DFT results

r2SCAN run on Nb6CN5 [Amm2] finished: density of states within about 0.4 eV of the Fermi level = 0.123 states/eV per atom